Task: estimate the DFT (PBEsol) result for Zn$_4$RhZr$_5$ (110) (P4/mmm) (4.7-Å-thick slab).
Answer: surface energy 1.87 J/m2

Task: estimate the HISS result for the (110) surface of TiCoNiZn (F-43m) (4.1 Å film) (remark: doubtful: it includes the strain energy of another functional's geometry).
Answer: surface energy 2.08 J/m2